Compound	System	Functional	Remark	Result
α-cristobalite SiO2(101) with 4.9 single silanols per nm²	C atom (in C8H19MoN2O; bonded to N and 3 C; one of 2 alike) of the adsorbed product of the step O-Mo(NtBu)2(NMe2)* + H2O → O-Mo(NtBu)2(OH)* + HNMe2 (earlier: Mo(NtBu)2(NMe2)2 binds at O-H and loses NMe2 as HNMe2), coverage 0.61 per nm²	HSE06 ΔSCF on r2SCAN+rVV10 geometries	its lab check passed, but had no case like this; the product may have lower forms	C 1s binding energy (referenced to the vacuum level of the adsorbate-free surface, calibrated to one measured line) 291.53 eV
bare (0001) surface of α-Al2O3	C atom (bonded to H and 2 C; one of 5 alike) of intact adsorbed MgCp2, 0.73 nm⁻² coverage	r2SCAN ΔSCF on r2SCAN+rVV10 geometries	its lab check passed, but had no case like this; partly dissociated, with a bond stretched by over 18%	C 1s binding energy (referenced to the vacuum level of the adsorbate-free surface, calibrated to one measured line) 288.92 eV
pristine aluminum (111) substrate	C atom (bonded to 3 H and N; one of 8 alike) of intact adsorbed Hf(NMe2)4, 0.91 nm⁻² coverage	PBEsol ΔSCF on r2SCAN+rVV10 geometries	its lab check passed, but had no case like this; the hole is probably overscreened in this small cell	BE(C 1s) relative to the Fermi edge with single-line experimental calibration 285.75 eV
pristine copper (111) substrate	C atom (in C6H15InN; bonded to 2 H, C and In) of reacted (3-dimethylaminopropyl)dimethylindium (split into C6H15InN (on Cu) and CH3 (on Cu)), 1.14 nm⁻² coverage	r2SCAN ΔSCF on r2SCAN+rVV10 geometries	its lab check passed, but had no case like this; other products may be lower	BE(C 1s) relative to the Fermi edge with single-line experimental calibration 283.60 eV
pristine tungsten (110) substrate	C atom (bonded to 3 H and Si; one of 3 alike) of intact adsorbed SiMe3(OMe), 0.88 nm⁻² coverage	r2SCAN ΔSCF on r2SCAN+rVV10 geometries	its lab check passed, but had no case like this; the hole is probably overscreened in this small cell; a charge-transfer final state, so the main line may lie higher	BE(C 1s) relative to the Fermi edge with single-line experimental calibration 285.28 eV
pristine ruthenium (0001) substrate	C atom (in C14H17Ru; bonded to 2 H and 2 C; one of 2 alike) of the adsorbed product of the step Ru(EtCp)2 → C14H17Ru* + H* (Ru(EtCp)2 dissociates at a C-H bond of an ethyl's CH3), 0.99 nm⁻² coverage	r2SCAN ΔSCF on r2SCAN+rVV10 geometries	its lab check passed, but had no case like this; the product may have lower forms; the hole is probably overscreened in this small cell; a charge-transfer final state, so the main line may lie higher	BE(C 1s) relative to the Fermi edge with single-line experimental calibration 286.24 eV
bare monoclinic-phase HfO2 (001) substrate	C atom (bonded to H, N and C; one of 2 alike) of intact adsorbed pyridine, 0.95 nm⁻² coverage	PBEsol ΔSCF on r2SCAN+rVV10 geometries	its lab check passed, but had no case like this; the surface is metastable, as it has a lower form; a bond of the surface opens	C 1s binding energy (referenced to the vacuum level of the adsorbate-free surface, calibrated to one measured line) 291.76 eV
gaseous tetrakis(ethylmethylamido)zirconium (Zr(NEtMe)4)	C atom (bonded to 3 H and N; one of 4 alike), isolated molecular species	r2SCAN ΔSCF on r2SCAN+rVV10 geometries	its lab check passed, but lacked some of these elements	C 1s BE (vs. E_vac, one-point calibration to experiment) 290.72 eV; C 1s chemical shift referenced to the carbon atom bonded to 4 H in the free CH4 molecule -0.12 eV; initial-state component of the C 1s binding energy shift with respect to C coordinated by 4 H atoms in gaseous CH4 0.96 eV; C 1s final-state shift (screening part only) vs. C bonded to 4 H in CH4(g) -1.08 eV
H-terminated Si(100)-(2×1) (one H per dimer atom)	C atom (in C2H5O; bonded to 2 H, O and C) of reacted MeCHO (turned into C2H5O (with H from the slab, on Si)), 0.85 nm⁻² coverage	PBEsol ΔSCF on r2SCAN+rVV10 geometries	other products may be lower	C 1s binding energy (referenced to the vacuum level of the adsorbate-free surface, calibrated to one measured line) 290.83 eV
bare hexagonal La2O3(0001) surface	C atom (in C2H6N; bonded to 3 H and N, and to La of the surface) of the adsorbed product of the step SiMe3(NMe2) → SiMe3* + NMe2*, 0.83 nm⁻² coverage	r2SCAN ΔSCF on r2SCAN+rVV10 geometries	its lab check passed, but had no case like this; the product may have lower forms; a little less sure, as it converged slowly	C 1s binding energy (referenced to the vacuum level of the adsorbate-free surface, calibrated to one measured line) 290.29 eV
gaseous (3-aminopropyl)triethoxysilane (APTES)	C atom (bonded to 2 H and 2 C), isolated molecular species	r2SCAN ΔSCF on r2SCAN+rVV10 geometries	-	C 1s BE (vs. E_vac, one-point calibration to experiment) 290.18 eV; C 1s chemical shift referenced to the carbon atom bonded to 4 H in the free CH4 molecule -0.66 eV; initial-state component of the C 1s binding energy shift with respect to C coordinated by 4 H atoms in gaseous CH4 0.35 eV; C 1s final-state shift (screening part only) vs. C bonded to 4 H in CH4(g) -1.01 eV
bare NiSi(010), in the setting Pnma, whose b is the shortest axis	C atom (bonded to H, N and C, and to Si of the surface) of intact adsorbed pyridine, coverage 0.89 per nm²	r2SCAN ΔSCF on r2SCAN+rVV10 geometries	its lab check passed, but had no case like this; the thin slab distorts; the surface is metastable, as it has a lower form	BE(C 1s) relative to the Fermi edge with single-line experimental calibration 285.24 eV